Calculated properties

## AlHfNbO₆ (P2₁/c, monoclinic)
DFT-r2SCAN results
enthalpy of formation: -3.27 eV atom⁻¹